ordered NiGa₀.₂₅Al₀.₇₅ (P4/mmm), substitutional indium on the aluminum site (site 1 of 2), 8.33% In-doped by PBE → density of states N(E) averaged over approximately EF ± 0.4 eV 0.441 states/eV per atom
Pt2Si (P-62m) by rSCAN → density of states N(E) averaged over approximately EF ± 0.4 eV 0.187 states/eV per atom
hafnium (Cmcm) by WC → density of states N(E) averaged over approximately EF ± 0.4 eV 0.876 states/eV per atom
Al₁₁Nb₂W₂Zn (Immm), intermediate pair by r2SCAN → density of states N(E) averaged over approximately EF ± 0.4 eV 0.230 states/eV per atom, pair interaction energy (negative = attractive) 0.125 eV
Se₄SnTi (P3̄m1), substitutional niobium on the titanium site, (0001)-oriented, in-plane biaxial strain of +1%, 1 of 4 sites doped by PBE+D3(BJ) → density of states N(E) averaged over approximately EF ± 0.4 eV 0.327 states/eV per atom
As₂Hf₃PRu₃ (P3), substitutional lead on the arsenic site (next to 3 Hf and 6 Ru), 1 of 6 replaced by PBE → density of states N(E) averaged over approximately EF ± 0.4 eV 0.472 states/eV per atom
VRu2Fe (Fm-3m), Ta substituting for V, 25% Ta by r2SCAN → density of states N(E) averaged over approximately EF ± 0.4 eV 0.500 states/eV per atom, spin polarization around the Fermi energy -20.82 %, total magnetic moment per cell 18.75 μ_B, maximum local spin moment 3.330 μ_B
C₂SiW (P6₃mc) by rSCAN → density of states N(E) averaged over approximately EF ± 0.4 eV 0.361 states/eV per atom
FeMn (Pm-3m) by LDA → density of states N(E) averaged over approximately EF ± 0.4 eV 1.502 states/eV per atom, spin polarization around the Fermi energy 48.99 %, maximum local spin moment 1.556 μ_B
HfZrCN (R3m), under +2% of biaxial strain in the (0001) plane by PBE → density of states N(E) averaged over approximately EF ± 0.4 eV 0.253 states/eV per atom
Co₃NiSi₈ (Pm3̄m), substitutional aluminum on the cobalt site, 1 of 6 replaced by PBEsol → density of states N(E) averaged over approximately EF ± 0.4 eV 0.242 states/eV per atom
Ge₂HfSi₂Ti₃ (Pm) by PBE (remark: doubtful: the average over energy may be far from the value at the Fermi level itself, and can even change the other way) → density of states N(E) averaged over approximately EF ± 0.4 eV 0.472 states/eV per atom
ordered Sn₀.₅Ge₀.₅ (F4̄3m) by PW91 → density of states N(E) averaged over approximately EF ± 0.4 eV 0.050 states/eV per atom
Al3Ni2 (R-3m), Pd substituting for Ni, 12.5% Pd by r2SCAN → density of states N(E) averaged over approximately EF ± 0.4 eV 0.606 states/eV per atom
Ni₃PdSi₄ (Pm), substitutional copper on the nickel site (site 3 of 3), 1 of 12 replaced by r2SCAN → density of states N(E) averaged over approximately EF ± 0.4 eV 0.269 states/eV per atom
CMoNTa (P3m1), substitutional oxygen on the nitrogen site (next to 6 Mo), 25% O-doped by r2SCAN → density of states N(E) averaged over approximately EF ± 0.4 eV 0.367 states/eV per atom